formula	space group	case	theory	result
HfCu2	P6/mmm	+1.5% (0001) biaxial strain	PET-OMat-S (machine-learned potential)	lowest optical phonon frequency at Γ (imaginary shown as negative) 106.6 cm-1
Au2SiTe3	Cmc21	-	r²SCAN+rVV10	V/N 29.9 Å^3/atom
HfCo2Ag	P4/mmm	-	r2SCAN	density ρ 11.87 g/cm^3; avg. NN distance rNN 2.668 Å; cell parameter a 4.004 Å; length of lattice vector c 3.526 Å; ⟨d⟩ from the Ag site to its 12 NNs 2.722 Å
PtZn3	P-6m2	-	PBEsol	compression modulus 128 GPa